{"formula": "interstitial O in the SiO2/Si(110) interface region", "case": "0.7 Å into the Si from interface 1, bonded to 2 Si at charge 0", "xc": "TASK", "remark": "one site in one model; shallow levels aren't counted", "stable charge state throughout the Si band gap [e]": 0.00}